DFT results

At the r2SCAN level, Y3NiAg (C2/m) shows an E<sub>form</sub> of -0.23 eV atom⁻¹.
According to r2SCAN, RhPd<sub>2</sub>PtGe<sub>2</sub> (Pmc2<sub>1</sub>) has an E<sub>form</sub> of -0.49 eV atom⁻¹.